{"compound": "Al4As2PSb", "space_group": "Aem2, #39", "method": "PBEsol", "energy relative to the Pmm2 order [meV/atom]": 4.446}